With DFT (r2SCAN), we obtain for O_i in low-density a-InGaZnO$_{4}$ (ρ = 5.53 g/cm³) (charge -2, as an oxide ion, with O bonded to Ga at 1.88 Å, Zn at 2.00 Å, In at 2.27 Å, In at 2.37 Å) (remark: a learned potential made the glass) a highest defect-mode frequency in the harmonic, fixed-host approximation of 598 1/cm and a net atomic charge of that O from Bader analysis of -1.33 e.